Computed values

With transition-state theory on RPBE//r2SCAN+rVV10, we obtain for the etch step (*Si)SiCl3 + Cl(g) → *Si• + SiCl4(g) (Cl• breaking the last Si-Si back bond; once the site has reacted with 2 Cl2; Ge in place of one of the site's Si neighbours) on mono-Cl-terminated Si(100)-(2×1) (one Cl bonded to each dimer atom) (cell area 1.18 nm²) (remark: r2SCAN+rVV10 missed its lab check on barriers; a lower path may exist; includes the strain of a crowded layer; semilocal DFT tends to lower or remove radicals' barriers) a log10 of the surface reaction rate constant in s⁻¹ at 25 °C, from the adsorbed state of 4.4.